Calculated properties

Formula & Symmetry & System & Theory & Result \\
\hline
ScPS$_{4}$ (scandium thiophosphate) & - & freestanding sheet & optPBE-vdW & electron affinity 4.7 eV \\
CuRuBr$_{6}$ & No. 12 & - & LDA & density of states within about 0.2 eV of the Fermi level 0.913 states/eV per atom; spin polarisation near the Fermi level -19.52 %; largest spin moment on one atom 0.916 μB \\